{"formula": "BiVO4", "sg": "Ama2", "xc": "PBE", "formation energy [eV/atom]": -1.90}
{"formula": "LaMgSi", "sg": "Pnma", "xc": "r2SCAN", "formation energy [eV/atom]": -0.57}